Computed values

Within HSEsol, Fe3Rh2PtNi2 (space group Cm, #8) is found to have a DOS near EF (about ±0.2 eV) of 0.384 states/eV per atom, a near-EF spin polarization of -44.08 % and a maximum spin magnetic moment on a single atom of 3.482 μB. RbAlP (space group C2/m) (-1.6% uniaxial strain along [010]) was studied in HSE06, where its length of lattice vector a equals 10.71 Å, its lattice parameter b equals 3.892 Å, its unit-cell edge length c equals 8.476 Å, its theoretical density equals 3.085 g/cm³, its average nearest-neighbor distance equals 2.684 Å and its distance from rubidium to the closest atom in its first coordination shell equals 3.192 Å.